Computed values

Task: estimate the r2SCAN+rVV10 result for CsYZnCl6 (space group P312, #149).
Answer: electron DOS effective mass 0.99 m0, Nc at 300 K 2.5e+19 per cm³, ΔE to next CB 0.96 eV, effective mass (holes) 9.0 m0, density of states effective mass of holes 13 m0 and effective density of states at the valence band edge at 300 K 1.2e+21 per cm³

Task: estimate the r2SCAN+rVV10 result for CsNbSBr4 (space group C2, #5).
Answer: electron DOS effective mass 2.3 m0, Nc at 300 K 8.9e+19 per cm³, ΔE to next CB 0.70 eV, effective mass (holes) 2.7 m0, density of states effective mass of holes 7.1 m0 and effective density of states at the valence band edge at 300 K 4.8e+20 per cm³